First-principles data

We ran rev-vdW-DF2 on AlH adsorbed on Rh(111) and found that its d(Al_ads–Rh_surf), shortest is 2.47 Å and its d(Al–H) in the adsorbate is 1.59 Å.

We ran r²SCAN+rVV10 on SiH4 adsorbed on the hydroxylated (0001) surface of wurtzite ZnO with 5.6 bridging OH per nm² (non-dissociative adsorption, θ = 0.92 nm⁻²) (remark: the slab has an unscreened polarization field; at best metastable, as a reacted form is lower in r2SCAN+rVV10; a bond of the surface opens) and found that its net charge of the adsorbed species by Bader partitioning is 0.22 e and its vacuum level shift ΔE_vac due to adsorption is 0.97 eV.